DFT results

Crystal & Case & Theory & Remark & Result \\
\hline
Ti at the Σ5 (210)[001] symmetric tilt grain boundary in fcc Al & 1.12 solute atoms per nm² & RPBE & the same calculation in r2SCAN missed its lab check & E$_{seg}$ at the most stable site (reference: most stable site in bulk Al, negative = bound) -0.12 eV \\
Cu diffusing along the Al(111)/TiN(111) CSL interface (N termination) & matched at 13:12 surface cells, rotated by 16.1°, TiN strained by -1.7% and -1.7% & PBEsol & the same calculation in r2SCAN missed its lab check; an idealized interface; the clean interface may be only metastable & ΔE$_{seg}$ (reference: most stable solute site in bulk Al, negative = segregation favored) -0.27 eV \\